{"compound": "Zn-Zr co-doped h-BN-like AlN (16.7% Zn, 16.7% Zr of cation sites), constrained to be planar", "system": "clamped to the wurtzite phase's (0001) plane at 0% biaxial strain, one quasi-random Al32Zn8Zr8N48 cell", "method": "HSE06 on r2SCAN+rVV10 geometries", "remark": "this method missed its lab check", "computed electronic band gap (counting any defect levels) [eV]": 1.91}
{"compound": "Er:ZrO2 in the antipolar Pbca phase, 6.25 cation% Er, with compensating V_O on 1.56% of O sites", "system": "clamped to the polar phase's (001) plane at -2% biaxial strain, in its own lowest orientation, one quasi-random Zr30Er2O63 cell", "method": "HSE06 on r2SCAN+rVV10 geometries", "remark": "not checked against measurements; 4f levels left out", "computed electronic band gap (counting any defect levels) [eV]": 4.94}
{"compound": "wz-GaN:Ca,Si with 8.33% Ca and 8.33% Si as percentages of all cation sites", "system": "(0001) film at 0% biaxial strain, one quasi-random Ga40Ca4Si4N48 cell", "method": "PBEsol", "remark": "the same calculation in HSE06 missed its lab check", "computed electronic band gap (counting any defect levels) [eV]": 1.56}
{"compound": "wurtzite GaN with Be on 16.7% of the cation sites and Zr on 16.7% of the cation sites", "system": "stress-free, one quasi-random Ga32Be8Zr8N48 cell, lowest unconstrained path found for polarization reversal in 48 formula units", "method": "HSE06 on r2SCAN+rVV10 geometries", "computed electronic band gap (at the transition state) [eV]": 3.06}